Computed values

We ran PBEsol ΔSCF on r2SCAN+rVV10 geometries on an F atom (in C4F6; bonded to C; F-C 1.31 Å; one of 2 alike) of reacted hexafluorobutadiene (inserted into a surface Si-O bond) on dehydrated amorphous SiO2 with strained, exposed Si sites and 1.4 free OH/nm² (coverage 0.69 per nm²) (remark: not checked against measurements; one small patch, and a learned potential made the glass; the surface is metastable, as it has a lower form; other products may be lower) and found that its F 1s core-level shift relative to F bonded to C in gas-phase C4F6 (heavy-atom neighbor at 1.31 Å) is -0.63 eV.